Computed values

PBEsol on HSE06 geometries gives a Sc-for-Ge substitution (ScGe) in argutite (germanium dioxide) (charge 0, spin 1/2, about Cs symmetry, nucleus: Ge with 6 O at 1.88 to 1.91 Å, 4.32 Å from the atom with the most spin, mean of 2 alike) (remark: the isotropic part lacks core polarization) an isotropic ⁷³Ge hyperfine constant of 1.41 MHz and a ⁷³Ge axial hyperfine parameter b (defined by A∥ = a + 2b) of -0.02 MHz.
PBEsol on HSE06 geometries predicts that P on Ge's site next to a vacancy of Ge in diamond-cubic Ge (Fd-3m) (at the measured lattice, charge -2, spin 1/2, about Cs symmetry, nucleus: Ge with 4 Ge at 2.45 to 2.46 Å, 4.29 Å from the atom with the most spin, mean of 2 alike) (remark: probably depends on the cell's size; sensitive to the k-mesh; the isotropic part lacks core polarization) has an isotropic ⁷³Ge hyperfine constant of -4.20 MHz and a ⁷³Ge axial hyperfine parameter b (defined by A∥ = a + 2b) of -1.13 MHz.